Calculated properties

Within r2SCAN meta-GGA, the (110) surface plane of fluorite-type nickel disilicide (17.3 Å thick film) is found to have a near-Fermi-level density of states (DOS, window half-width ≈ 0.2 eV) of 0.264 states/eV per atom.
the Ta-Mn-Al compound TaMn2Al (Fm-3m, cubic) was studied in MACE-MPA-0 (machine-learned potential), where its V/N equals 14 Å3/atom.
Within DFT (PBEsol), tetragonal Ba-122 is found to have a near-Fermi-level density of states (DOS, window half-width ≈ 0.4 eV) of 0.743 states/eV per atom.
Within PBE+D3(BJ), a 2D sheet of MgSn2O3 (magnesium tin oxide) (C2/m, monoclinic) (number of layers: 2) is found to have a conduction band minimum below the vacuum level of 3.1 eV.
Within CHGNet 0.3.0 (machine-learned potential), the (110) surface plane of MnPtSb (manganese platinum antimonide) (F-43m, cubic) (8.8 Å thick film) is found to have a surface energy per unit area of 0.5 J m-2.
Ga2AlP2As (P3m1, trigonal) was studied in PW91, where its average electron effective mass equals 0.38 m_0.
Within DFT (PBE), the (100) surface plane of TaWSi4 (tantalum tungsten silicide) (Cmmm, orthorhombic) (9.1 Å thick film) is found to have an electron work function of 4.2 eV.
Within SevenNet-l3i5 (machine-learned potential), ordered Ga0.8Al0.2As0.2P0.6Sb0.2 (Cm, monoclinic) is found to have a heat of formation of -0.4 eV per atom.